La₂GeMoO₈ (I-4), V_{O}[0] (next to 1 Ge), 24-atom supercell
functional: DFT (r2SCAN)
calculated widest band gap in the vicinity of the Fermi level: 1.207 eV
calculated HOMO-LUMO energy gap ΔEHL: 1.207 eV

WMo3Se5Te3 (Pm), neutral Se interstitial, 24-atom cell
functional: hybrid DFT (HSE06)
remark: doubtful: the cell, or its vacuum, may be too small for this result
calculated widest band gap in the vicinity of the Fermi level: 0.737 eV
calculated HOMO-LUMO energy gap ΔEHL: 0.737 eV

Bi₂ScLaO₆ (R3), Cd_{Bi} (site 2 of 2), 1 of 6 replaced
functional: hybrid DFT (HSE06)
calculated widest band gap in the vicinity of the Fermi level: 2.383 eV
calculated HOMO-LUMO energy gap ΔEHL: 0.950 eV
net spin magnetization integrated over the cell: 1 Bohr magnetons
maximum local spin moment: 0.176 Bohr magnetons

MgCd5S6 (R3), neutral S vacancy (site 3 of 4), 24-atom cell
functional: RS-DDH
calculated widest band gap in the vicinity of the Fermi level: 2.717 eV
calculated HOMO-LUMO energy gap ΔEHL: 2.717 eV

tetragonal WO3 (P4/ncc), Fe substituting for W, 1 in 8
functional: DD-RSH-CAM
remark: doubtful
calculated widest band gap in the vicinity of the Fermi level: 0.912 eV
experiment: WO3 (P21/c): band gap = 2.8 eV (n-type)

YLaLi₂Te₄ (P2/m), Li_{Y}[0], 32-atom supercell
functional: hybrid DFT (HSE06)
remark: doubtful: a hybrid seldom loses a moment, so this one has probably kept a false state from its start
calculated widest band gap in the vicinity of the Fermi level: 1.664 eV
calculated HOMO-LUMO energy gap ΔEHL: 0.000 eV
net spin magnetization integrated over the cell: 0.000 Bohr magnetons
maximum local spin moment: 0.000 Bohr magnetons

CsLiMgS2 (I-4m2), neutral Cs vacancy, 25-atom cell
functional: DFT (r2SCAN)
calculated widest band gap in the vicinity of the Fermi level: 4.017 eV
calculated HOMO-LUMO energy gap ΔEHL: 0.000 eV

BaSrSn2Se4 (P2/m), P substituting for Se (next to 1 Ba, 3 Sn and 2 Sr), 1 in 16
functional: r2SCAN-L
calculated widest band gap in the vicinity of the Fermi level: 1.120 eV
calculated HOMO-LUMO energy gap ΔEHL: 0.000 eV